First-principles data

With r2SCAN+rVV10, we obtain for Fr2CuCrSe4 (#70) a chromium electric field gradient (Vzz) of -0.61 ×10²¹ V/m², a chromium electric field gradient (EFG) asymmetry parameter of 0.46, a magnitude of CQ(Cr) of 2.21 MHz, a highest-frequency Cr NQR line of 1.14 MHz, a selenium electric field gradient (Vzz) of -10.6 ×10²¹ V/m² and a selenium electric field gradient (EFG) asymmetry parameter of 0.31.
Calculations on Rb3BaMg2F9 (#164) with r²SCAN yield a barium electric field gradient (Vzz) of -20.8 ×10²¹ V/m², a barium electric field gradient (EFG) asymmetry parameter of 0.00, a magnitude of CQ(Ba) of 119 MHz, a highest-frequency Ba NQR line of 59.3 MHz, a magnesium electric field gradient (Vzz) of 0.169 ×10²¹ V/m² and a magnesium electric field gradient (EFG) asymmetry parameter of 0.00.
Calculations on KPtUS3 (#63) with r²SCAN yield a potassium electric field gradient (Vzz) of 0.75 ×10²¹ V/m², a potassium electric field gradient (EFG) asymmetry parameter of 0.67, a magnitude of CQ(K) of 1.10 MHz and a highest-frequency K NQR line of 0.589 MHz.
With r²SCAN, we obtain for YScZn2 (P4/mmm) an yttrium electric field gradient (Vzz) of -3.20 ×10²¹ V/m², an yttrium electric field gradient (EFG) asymmetry parameter of 0.00, a scandium electric field gradient (Vzz) of 1.36 ×10²¹ V/m², a scandium electric field gradient (EFG) asymmetry parameter of 0.00, a magnitude of CQ(Sc) of 7.24 MHz and a highest-frequency Sc NQR line of 1.55 MHz.
Calculations on LaPd5Al2 (#71) with r²SCAN yield a lanthanum electric field gradient (Vzz) of 2.99 ×10²¹ V/m², a lanthanum electric field gradient (EFG) asymmetry parameter of 0.58, a magnitude of CQ(La) of 14.9 MHz, a highest-frequency La NQR line of 3.08 MHz, an aluminum electric field gradient (Vzz) of 1.52 ×10²¹ V/m² and an aluminum electric field gradient (EFG) asymmetry parameter of 0.60.
Calculations on Sc5TiN6 (C2/m) with r²SCAN yield a titanium electric field gradient (Vzz) of 0.17 ×10²¹ V/m², a titanium electric field gradient (EFG) asymmetry parameter of 0.53, a magnitude of CQ(Ti) of 0.992 MHz and a highest-frequency Ti NQR line of 0.206 MHz.
Calculations on Cs3Ag3As2 (#166) with r2SCAN+rVV10 yield a silver electric field gradient (Vzz) of -20.7 ×10²¹ V/m², a silver electric field gradient (EFG) asymmetry parameter of 0.14, an arsenic electric field gradient (Vzz) of 3.36 ×10²¹ V/m², an arsenic electric field gradient (EFG) asymmetry parameter of 0.00, a magnitude of CQ(As) of 25.3 MHz and a highest-frequency As NQR line of 12.6 MHz.
With r²SCAN, we obtain for Sc2ReSi2 (#127) a scandium electric field gradient (Vzz) of -1.58 ×10²¹ V/m², a scandium electric field gradient (EFG) asymmetry parameter of 0.50, a magnitude of CQ(Sc) of 8.43 MHz, a highest-frequency Sc NQR line of 1.76 MHz, a rhenium electric field gradient (Vzz) of 33.9 ×10²¹ V/m² and a rhenium electric field gradient (EFG) asymmetry parameter of 0.00.
Calculations on PaIBr3 (C2/m) with r2SCAN+rVV10 yield an iodine electric field gradient (Vzz) of -21.8 ×10²¹ V/m², an iodine electric field gradient (EFG) asymmetry parameter of 0.20, a magnitude of CQ(I) of 363 MHz and a highest-frequency I NQR line of 108 MHz.
With r²SCAN, we obtain for Pd4Pt5Sn4 (#87) a palladium electric field gradient (Vzz) of 3.61 ×10²¹ V/m², a palladium electric field gradient (EFG) asymmetry parameter of 0.44, a magnitude of CQ(Pd) of 57.6 MHz, a highest-frequency Pd NQR line of 16.7 MHz, a tin electric field gradient (Vzz) of -9.74 ×10²¹ V/m² and a tin electric field gradient (EFG) asymmetry parameter of 0.93.
Calculations on KCeP4O12 (#14) with r2SCAN+U yield a potassium electric field gradient (Vzz) of 1.88 ×10²¹ V/m², a potassium electric field gradient (EFG) asymmetry parameter of 0.83, a magnitude of CQ(K) of 2.75 MHz and a highest-frequency K NQR line of 1.52 MHz.
Calculations on Ti4Rh3 (#148) with r²SCAN yield a rhodium electric field gradient (Vzz) of -3.40 ×10²¹ V/m² and a rhodium electric field gradient (EFG) asymmetry parameter of 0.13.